Q: What does LAK + Landauer transport give for tungsten on the Al sublattice at the Σ3 (112)[1$\bar{1}$0] symmetric tilt grain boundary in NiAl with the CsCl structure (boundary loaded with 2.49 solute atoms per nm²) (remark: the same calculation in r2SCAN missed its lab check on pure metals' clean boundaries; may not be converged)?
A: The specific resistance added to the clean boundary's is 0.506 fΩ m², the specific resistance is 0.812 fΩ m², the mean electron reflection probability is 45.9 % and the Landauer conductance per area is 0.5654 ×10¹⁵ S/m².

Task: estimate the LAK + Landauer transport result for B at the Σ3 (111)[1-10] symmetric tilt grain boundary in bcc Mo (interstitial, 1.45 solute atoms per nm²) (remark: the same calculation in r2SCAN missed its lab check on pure metals' clean boundaries; may not be converged).
Answer: specific resistance added to the clean boundary's 0.013 fΩ m², specific resistance 0.817 fΩ m², mean electron reflection probability 48.7 % and Landauer conductance per area 0.5961 ×10¹⁵ S/m²

Q: What does PBEsol + Landauer transport give for C solute at the fcc Cu Σ3 (111)[1$\bar{1}$0] STGB (coherent twin) (interstitial impurity, 1.51 impurity atoms per nm²) (remark: the same calculation in r2SCAN missed its lab check on pure metals' clean boundaries; the solute hardly binds there; the solute's site lies off the boundary plane)?
A: The specific resistance added to the clean boundary's is 0.19 fΩ m², the specific resistance is 0.219 fΩ m², the mean electron reflection probability is 19.6 % and the Landauer conductance per area is 0.8963 ×10¹⁵ S/m².

Q: What does r2SCAN + Landauer transport give for interstitial oxygen at an asymmetric 70° grain boundary in hexagonal close-packed ruthenium, boundary planes (10 $\bar{6}$ $\bar{4}$ 1)/(8 $\bar{6}$ $\bar{2}$ $\bar{9}$) (137 sites prescreened with a machine-learned potential, this one at rank 71 from the most stable, 0.99 solute atoms per square nanometre) (remark: this method missed its lab check on pure metals' clean boundaries)?
A: The specific resistance added to the clean boundary's is 0.131 fΩ m², the specific resistance is 0.890 fΩ m², the mean electron reflection probability (incident from the (10 -6 -4 1) grain) is 55.8 %, the mean electron reflection probability (incident from the (8 -6 -2 -9) grain) is 61.1 % and the Landauer conductance per area is 0.6561 ×10¹⁵ S/m².